| formula | space group | functional | energy of formation [eV/atom] |
|---|---|---|---|
| Nb1 Zn3 Zr4 | P4/mmm | r2SCAN | -0.2 |